Simulation summary

- Sc2ZnS4 thiospinel, vanadium on the zinc site, at the defect's most favorable μ limit: r2SCAN with HSE06 band edges (remark: further charges may be stable) formation energy with Fermi level in mid gap 0.29 eV
- Fe0.75Co0.25Pt (P4/mmm), random alloy: DFT-r2SCAN mean nearest neighbour distances (Fe–Fe) 2.77 Å, mean nearest neighbour distances (Fe–Co) 2.66 Å, mean nearest neighbour distances (Fe–Pt) 2.68 Å, mean nearest neighbour distances (Co–Co) 2.77 Å, mean nearest neighbour distances (Co–Pt) 2.68 Å
- Ti5CN4 (R-3m), (10-11) surface, outermost layer N, subsurface Ti and N and, on the other side, outermost layer Ti, subsurface N, C, Ti and Ti: DFT-r2SCAN mean surface energy 2.86 J/m², mean tensile surface stress averaged over directions 0.8 N/m
- strontium hexagallate magnetoplumbite, neutral V_{Sr}, under strontium-rich conditions: DFT-r2SCAN formation energy 10.52 eV
- β-gallium sesquioxide, Sn_{Ga}-Ca_{Ga}: DFT-r2SCAN binding energy (positive if they attract) (Ca_Ga(0) + Sn_Ga(+1) → Ca_Ga–Sn_Ga(+1)) 0.17 eV, binding energy (positive if they attract) (Ca_Ga(-1) + Sn_Ga(+1) → Ca_Ga–Sn_Ga(0)) 0.46 eV
- MnScAsO (P4/nmm), (102) surface, outermost layer MnO, subsurface As: DFT-r2SCAN work function 3.83 eV
- Cu2CdGeSe4 (Pmn21), Se vacancy, site 4b at 0.23 0.85 0.86, in the growth that favours it most: r2SCAN with HSE06 band edges (remark: further charges may be stable) formation energy with Fermi level at valence band top (charge 0) 1.61 eV
- yttrium oxytelluride (Y2O2Te) (I4/mmm), V_{Y}: DFT-HSE06 transition level above valence band (-2/-3) 0.52 eV, transition level below conduction band (-2/-3) 1.13 eV
- CsHgGeSe3 (C2/m), neutral Cs vacancy, Cs-rich: r2SCAN+rVV10 unrelaxed formation energy 4.27 eV
- BeCd3Te4 (I-42m), Te_{Cd}, on the 2a site, fractional coordinates 0, 0, 0: r2SCAN+rVV10 with HSE06 band edges zero phonon line (hole capture at charge -1) 1.35 eV, relaxation energy (hole capture at charge -1) 0.74 eV, mean phonon energy (hole capture at charge -1) 12 meV, lower bound on the Huang Rhys factor (hole capture at charge -1) 62.4, classical barrier to nonradiative capture (hole capture at charge -1) 0.13 eV, emission peak if radiative (hole capture at charge -1) 0.62 eV
- ordered In0.875Al0.125Sb (F-43m), (110) surface, outermost layer In4Sb4, subsurface In3AlSb4, from the bulk band edges: r2SCAN+rVV10 electron affinity 4.40 eV
- ordered Ba0.5Ca1.5Zn (P4mm), (100) surface, outermost layer Ca2Zn, subsurface BaCaZn: DFT-r2SCAN work function 3.01 eV